Calculations on RhSnTe (P2₁/c) with PBEsol yield a formation energy from the elements of -0.5 eV atom⁻¹. With r²SCAN, we obtain for TaIrAl (P6̄2m) a formation energy from the elements of -0.7 eV atom⁻¹.